Computed values

r2SCAN+rVV10 gives Pb_{Ge} in α-GeSe (space group No. 62) a QTAIM charge of the Pb atom with the defect in the 0 charge state of 0.90 e. r2SCAN+rVV10 predicts that a top Pb atom (originally bonded to 7 F) carrying 1 I (the surface has 1 F fewer) on β-PbF₂ (111) surface (1.35 nm² cell) has a net Bader charge on the Pb atom of 1.52 e, an outward displacement Δz of the lead atom of -0.16 Å, a shortest bond length between the Pb atom and the surface of 2.41 Å and a remaining surface coordination of the Pb atom, ligands excluded of 6.